Calculated properties

AlN(0001) with 75% F coverage relative to the top-layer Al sites, C atom (in C2H5Zn; bonded to 3 H and C) of reacted ZnEt2 (split into C2H5Zn (on F) and C2H5 (on Al)), surface coverage 1.00 nm⁻² | r2SCAN on r2SCAN+rVV10 geometries (remark: the slab has an unscreened polarization field; other products may be lower) | Bader charge of C (ground state) 0.03 e | Bader charge of C (with the core hole, counting its charge) -1.08 e | adsorbate's gain of Bader electrons with the core hole (which overstates the charge transfer) 0.11
zinc-blende CdTe [F4̄3m], tellurium vacancy complexed with a phosphorus-for-tellurium substitution, charge +1, atom: Cd with 1 P at 2.46 Å and 2 Te at 2.82 Å, 2.5 Å from the defect | HSE06 ΔSCF on r2SCAN geometries (remark: such values missed their lab check, which had only other elements) | core-level Cd 3d binding-energy shift (relative to the perfect crystal) 0.33 eV
indium zinc oxide (amorphous, 1 In per 2 Zn), In atom (bonded to 5 O; 3.39 Å from the defect) at an O vacancy (charge +2; the missing O was bonded to 1 In and 3 Zn; nearest metals Zn at 1.8 Å, In at 2.5 Å, Zn at 2.5 Å, Zn at 2.6 Å and In at 3.3 Å) | HSE06 on r2SCAN geometries (remark: such values missed their lab check, which had only other elements; a learned potential made the glass; includes a lasting rearrangement of the glass) | quadrupole coupling C_Q of ¹¹⁵In 259 MHz
indium zinc oxide (amorphous, 1 In per 5 Zn), Zn atom (bonded to 4 O at 1.92 to 2.03 Å), sample 4, generated by quenching, no defect introduced | DFT (r2SCAN) (remark: such values missed their lab check; a learned potential made the glass) | quadrupole coupling C_Q of ⁶⁷Zn 13.4 MHz | field-gradient asymmetry η 0.26
CuAu-type GaInAs₂, chromium-for-gallium substitution, ordered alloy, lowest-energy configuration for each charge state | DD-r2SCAN (remark: not checked against measurements) | relaxation volume (charge -1, Fermi level at the valence band top) 2.6 Å³ | relaxation volume (charge -1, Fermi level at the conduction band bottom) -13.4 Å³ | slope of the formation energy with tensile biaxial strain in the (001) plane (charge -1, Fermi level at the valence band top) -53 meV/% | slope of the formation energy with tensile strain under uniaxial stress along [100] of the tetragonal cell (charge -1, Fermi level at the valence band top) -26 meV/%
hydroxylated monoclinic HfO2(001), with 7.6 bridging OH per nm², then modified (OH replaced by Cl: 5.7 per nm²), recoil ejection of HfCl from the surface, kick along the outward surface normal applied to HfCl as a unit, bridging ligands included, 4 Hf-O, 1 Hf-Cl and 1 Cl-Hf surface bonds, Hf 2.52 Å beneath the topmost atom, 1.06 nm² supercell, T = 0 K | PBEsol on r2SCAN geometries (remark: not checked against measurements) | frozen-atom removal energy (to take neutral HfCl far away with every atom frozen) 19.11 eV
amorphous In-Ga-Zn-O (In:Ga:Zn = 4:1:1), O atom (bonded to 4 In; 3.99 Å from the defect) at interstitial H (charge +1; as a hydroxyl; nearest metals Zn at 2.4 Å, Ga at 2.5 Å, In at 2.6 Å, In at 2.8 Å and In at 2.9 Å) | DFT (r2SCAN) (remark: such values missed their lab check; a learned potential made the glass) | quadrupole coupling C_Q of ¹⁷O 2.12 MHz | field-gradient asymmetry η 0.80
ZrN [Fm-3m], interstitial P, P takes a site of N and pushes that atom out, under 1 bar of P2, if no compound forms | PBEsol on rescaled r2SCAN geometries (remark: not checked against measurements) | log10 of the solubility in P atoms per host atom (100 °C) -68.7 | log10 of the solubility in P atoms per host atom (400 °C) -40.1 | log10 of the solubility in P atoms per host atom (800 °C) -26.8
perovskite KTaO3 with 2 Nb for Ta in 8 formula units, one quasi-random cell, stress-free, space group Cm, pseudocubic axes a ≤ b ≤ c | r2SCAN+rVV10 (remark: not checked against measurements; functionals disagree on how polar it is; the cell is polar, so this may be a frozen ferroelectric's response; the soft mode is very sensitive to the pseudopotentials; includes local shifts around the defects) | ionic polarization from formal charges 7.9 μC/cm²
the reaction cyclo[CCCH2CHCCHCH2CH]* → cyclo[CCCHCH2CHCCHCH]* + H* on Pt(111) | RPBE//rev-vdW-DF2 | activation barrier from the adsorbed reactant 1.10 eV
α-cristobalite SiO₂(101) surface with 4.9 single silanol groups/nm², reaction O-InMe2* + MeOH → O-InMe(OMe)* + CH4 (co-reactant's ligand exchange; following O-H* + InMe3 → O-InMe2* + CH4; the grafted In is bonded to one O and one OH of the surface), cell area 1.63 nm² | rev-vdW-DF2//r2SCAN+rVV10 (remark: r2SCAN+rVV10 missed its lab check on barriers) | activation barrier (from the adsorbed state) 1.15 eV | transition-state energy (relative to the separated reactants) 0.32 eV | reverse barrier (from the adsorbed products) 1.35 eV
α-Al2O3 [R-3c], La on Al's site next to Zr on Al's site, charge +2, spin 1/2, about C1 symmetry, nucleus: La with 11 O at 2.13 to 3.07 Å, part of the defect, 4.13 Å from the atom with the most spin | PBEsol on HSE06 geometries | net spin on the atom (in its Voronoi cell) 0.041 electrons
initially bare 4H-SiC(11-20), after adsorbing 7.5 I per nm², reaction I(g) → I(surface), 1.07 nm² cell | HSE06//r2SCAN+rVV10 (remark: r2SCAN+rVV10 missed its lab check on metals) | mean reaction energy (from zero up to this coverage) -1.89 eV
amorphous In-Ga-Zn-O (In:Ga:Zn = 1:4:1), O atom (bonded to 3 Ga at 1.90 to 1.95 Å), sample 7, generated by quenching, no defect introduced | DFT (r2SCAN) (remark: such values missed their lab check; a learned potential made the glass) | quadrupole coupling C_Q of ¹⁷O 6.08 MHz | field-gradient asymmetry η 0.62
diamond cubic Si [Fd-3m], Au on Si's site next to B on Si's site, net spin 2 μB at charge 0 and 3 μB at charge -1 | HISS (remark: the spin is unsure; the pair isn't bound at some charges; such values missed their lab check) | vertical emission energy if radiative (electron capture at charge 0) 0.65 eV | vertical photoionization energy (electron release from charge -1) 0.87 eV | vertical emission energy if radiative (hole capture at charge -1) 0.55 eV | vertical photoionization energy (hole release from charge 0) 0.77 eV
O₃* on Ir(211) at an EtCp precoverage of 1.6 nm⁻², supercell area of 1.82 nm² | optB88-vdW//rev-vdW-DF2 (remark: the same calculation in rev-vdW-DF2 missed its lab check on clean surfaces; includes a transfer of charge that depends on the cell, and is probably overstated; an adsorbed state may be short-lived; only a state on top of the layer, and a chemisorbed one may have been missed; it may split as it lands) | adsorption energy (negative if bound) -1.02 eV